At the PBEsol level, FeCoSi₄ [I422, tetragonal] shows a density of states within about 0.4 eV of the Fermi energy of 0.562 states/eV per atom, a Hill-averaged shear modulus GH of 115.9 GPa, a polycrystalline Young's modulus (Hill) of 291.0 GPa, an elastic stiffness c11 of 377.8 GPa, an elastic stiffness c12 of 121.1 GPa and an elastic stiffness c13 of 103.5 GPa.
According to r2SCAN+rVV10, SrIrCd2 [Cm] has a density of states within about 0.4 eV of the Fermi energy of 0.484 states/eV per atom.
At the rev-vdW-DF2 level, SrAgIBr₅ [P1, triclinic] shows a density of states within about 0.4 eV of the Fermi energy of 0.320 states/eV per atom.
According to PBEsol, SrNi₂Zn₂ [Fmmm, orthorhombic] has a density of states within about 0.4 eV of the Fermi energy of 0.511 states/eV per atom and a maximum phonon frequency at Γ (simulation cell) of 235.4 cm^-1.